Calculated properties

Task: estimate the HSE06 result for the Fe₃Co₂Pd(101) surface (space group #123) (10.4 Å film) (remark: doubtful: it includes the strain energy of another functional's geometry).
Answer: surface energy 2.20 J/m²